CsPdTlP2 (Cmcm); r2SCAN+rVV10; static dielectric constant 25
In2HgO4 (Fd-3m); DFT-r2SCAN; static dielectric constant 16
Tl2HgGeTe4 (I-42m); r2SCAN+rVV10; static dielectric constant 30
tetragonal sodium tetrathiophosphate (P-42_1c); r2SCAN+rVV10; static dielectric constant 9
Na2Ca(CO3)2 (P1); DFT-PBEsol; static dielectric constant 9
SnBaS2 (P2_1/c); r2SCAN+rVV10; static dielectric constant 15
La2PbS4 (P-4); r2SCAN+rVV10; static dielectric constant 45
ZrHfBa2O6 (Fm-3m); DFT-r2SCAN; static dielectric constant 45